* Rh2PtInB in P4/mmm: MACE-MPA-0 (machine-learned potential) second-order elastic constant C44 23.90 GPa, VRH Poisson's ratio 0.375, polycrystalline longitudinal sound velocity 4.663 km s⁻¹, v_t (polycrystal) 2.085 km s⁻¹, Debye temperature from elastic constants 287.6 K
* CaPb4Se4S in No. 87: PET-OMat-S (machine-learned potential) second-order elastic constant C44 15.69 GPa, maximum zone-centre vibrational frequency of the computational cell 182.4 cm-1, energy of mixing ΔE_mix (reference states: CaPb4S5 and CaPb4Se5, both in space group I4/m) 4.282 meV/atom, VRH Poisson's ratio 0.273, polycrystalline longitudinal sound velocity 3.418 km s⁻¹, v_t (polycrystal) 1.909 km s⁻¹
* MgCd2S2Te in No. 156: PBEsol second-order elastic constant C44 12.38 GPa, VRH Poisson's ratio 0.360, polycrystalline longitudinal sound velocity 3.978 km s⁻¹, v_t (polycrystal) 1.859 km s⁻¹, Debye temperature from elastic constants 207.6 K
* ordered HgS0.4Se0.4Te0.2 in No. 160: Stillinger-Weber (force field) second-order elastic constant C44 17.39 GPa, VRH Poisson's ratio 0.348, polycrystalline longitudinal sound velocity 3.110 km s⁻¹, v_t (polycrystal) 1.500 km s⁻¹, Debye temperature from elastic constants 165.7 K